Calculations on Al3InAs3Sb [R3m] with DFT-PBEsol yield a bulk modulus K of 62 GPa.
Calculations on a neutral Zn vacancy in MgAg5Zn2 [I4/mcm] (32-atom cell, from the pure elements) with PET-OMat-S (machine-learned potential) yield an E_f of 0.43 eV.